LiRuO3 (R32) by r²SCAN => volumetric mass density 5.06 g/cm3, cohesive energy Ec 4.72 eV/atom
Tl2CoI4 (P21) by r²SCAN => net magnetic moment μ 0.0 μB per atom
tetragonal KNa2AsS4 (I-42m) by HSEsol => formation energy from the elements -0.9 eV/atom
BaB2O4 (P212121) by r²SCAN => formation energy from the elements -2.8 eV/atom
Bi2AuO4Br (P4/mbm) by r2SCAN+rVV10 => volumetric mass density 9.18 g/cm3, signed distance to the hull of all other phases (positive above) 37 meV atom⁻¹, cohesive energy Ec 3.66 eV/atom
hexagonal Zr6NiTe2 (P-62m) by r²SCAN => average volume per atom 21 Å³ per atom
BaMn2AsP (I4mm) by r²SCAN => average volume per atom 22 Å³ per atom
Al2(BO3)F3 (R32) by r²SCAN => average volume per atom 9 Å³ per atom
AgPdCrF6 (P2/m) by r2SCAN+U => net magnetic moment μ 0.0 μB per atom
monoclinic Cs3Cd2As2F13 (C2/m) by r²SCAN => volumetric mass density 4.81 g/cm3, signed distance to the hull of all other phases (positive above) 24 meV atom⁻¹, cohesive energy Ec 3.65 eV/atom
hexagonal FrSrSb (P63/mmc) by HSE06 => calculated Eg^dir 1.21 eV
rhombohedral Ba2Mg14Ru3 (R-3m) by r²SCAN => volumetric mass density 3.52 g/cm3, signed distance to the hull of all other phases (positive above) 69 meV atom⁻¹, cohesive energy Ec 2.50 eV/atom, Fermi-level density of states 0.44 per eV per atom
Na4Fe5O10 (P1) by r2SCAN+U (remark: the magnetic order is undecided) => largest atom-resolved magnetic moment 3.99 μ_B, μ_0M_s 0.00 T, energy of the lowest non-ferromagnetic order relative to the ferromagnetic state -1 meV per magnetic atom
cubic Ca3SbP (Pm-3m) by AFQMC on the volume (against r2SCAN+rVV10) => auxiliary-field quantum Monte Carlo correction to the volume 0.8 %
orthorhombic BeSiO3 (Aem2) by r²SCAN => volumetric mass density 2.70 g/cm3, signed distance to the hull of all other phases (positive above) 26 meV atom⁻¹, cohesive energy Ec 6.39 eV/atom
LaAuAs (P63/mmc) by PBE => net magnetic moment μ 0.0 μB per atom
KCrTe2 (Fd-3m) by r²SCAN => volumetric mass density 4.92 g/cm3, signed distance to the hull of all other phases (positive above) 69 meV atom⁻¹, cohesive energy Ec 2.97 eV/atom
trigonal ScAl3C2O2 (P3m1) by r²SCAN => average volume per atom 12 Å³ per atom
rhombohedral CsRb4AgBi2 (R-3m) by r2SCAN+rVV10 => volumetric mass density 4.83 g/cm3, cohesive energy Ec 2.01 eV/atom
hexagonal LiMo4S8 (P-6m2) by r²SCAN => volumetric mass density 4.30 g/cm3, signed distance to the hull of all other phases (positive above) 78 meV atom⁻¹, cohesive energy Ec 4.62 eV/atom, Fermi-level density of states 0.48 per eV per atom
trigonal Tm2WO6 (P312) by PBE => average volume per atom 13 Å³ per atom
orthorhombic TaIr (Cmcm) by PBE => net magnetic moment μ 0.0 μB per atom
tetragonal HfMoSn4 (P4/nbm) by r²SCAN => bulk modulus K 101 GPa
tetragonal NaBa2VO4(O2) (I4/mcm) by r²SCAN => net magnetic moment μ 0.0 μB per atom
tetragonal LiFe4Al8 (I4/mmm) by r²SCAN => largest atom-resolved magnetic moment 2.01 μ_B, μ_0M_s 0.47 T, magnitude of the spin polarisation of the Fermi-level density of states 19 %, energy of the lowest non-ferromagnetic order relative to the ferromagnetic state 25 meV per magnetic atom
monoclinic MgBe2H6 (C2) by r2SCANh => formation energy from the elements -0.1 eV/atom
Na2SnS3 (P21) by r²SCAN => average volume per atom 24 Å³ per atom
NaAgZr2F11 (P-1), bands: r2scan by r²SCAN => frontier d-band width W 0.14 eV, t_max (frontier d bands) 0.024 eV, energy spread of the frontier d-orbital levels 0.00 eV
β-barium hexafluorozirconate by r2SCAN+rVV10 => formation energy from the elements -4.2 eV/atom
orthorhombic CsCuH2 (Immm) by r²SCAN => signed distance to the hull of all other phases (positive above) -44 meV atom⁻¹
triclinic CuMg4Ni2O8 (P-1) by r2SCAN+U => average volume per atom 10 Å³ per atom
monoclinic Ba2AuAs (P21/m) by r²SCAN => formation energy from the elements -1.1 eV/atom